DFT results

CH3CH2CH(ads) on Rh(100) was studied in optB88-vdW//rev-vdW-DF2 (remark: the same calculation in rev-vdW-DF2 missed its lab check), where its E_f (vs. CH4(g), H2(g)) equals 1.62 eV.

Within RPBE//rev-vdW-DF2, CHC(C)O adsorbed on Ir(100) (remark: the same calculation in rev-vdW-DF2 missed its lab check) is found to have an E_f [CH4(g)/H2O(g)/H2(g) reference] of 4.62 eV.

Within HSE06, C interstitial near the nitrided SiO2/4H-SiC interface on the polar (0001) and (000-1) faces (2.2 Å into the amorphous SiO2 from interface 2, the C face, (000-1), of 4H-SiC against nitrided SiO2, bonded to 1 O + 1 Si at charge +2, bonded to 1 O + 2 Si at charge -2, Fermi level at the VBM of 4H-SiC, against graphite) (remark: one site in one model; includes a wider rearrangement of the stack; its rebonding leaves an atom further out short of a bond; the defect moves or rebonds away from this site; not converged with the cell's size; not checked against measurements) is found to have a formation energy of the defect with charge q = -1 of 7.55 eV and a formation energy of the defect with charge q = -2 of 10.72 eV.